Calculated properties

[PBEsol] CsMnVCl6 in No. 149: lattice constant a = 6.316 Å, lattice constant c = 7.726 Å, density = 2.809 g/cm³, mean distance to the nearest neighbour = 2.498 Å
[PBEsol] TlRbLi2TeSe in No. 6, +3% (001) biaxial strain: lattice constant a = 7.893 Å, lattice constant b = 4.758 Å, lattice constant c = 18.28 Å, density = 4.937 g/cm³, mean distance to the nearest neighbour = 2.887 Å, shortest distance from Te to its first shell of neighbours = 2.758 Å
[HSE06] Cs2LiYI6 in No. 225: lattice constant a = 12.03 Å, density = 4.287 g/cm³, mean distance to the nearest neighbour = 3.254 Å
[r2SCAN] NbMoRu2Co2 in No. 8: lattice constant a = 5.394 Å, lattice constant b = 8.528 Å, lattice constant c = 7.111 Å, density = 10.53 g/cm³, mean distance to the nearest neighbour = 2.560 Å, β of the conventional cell = 101.0 °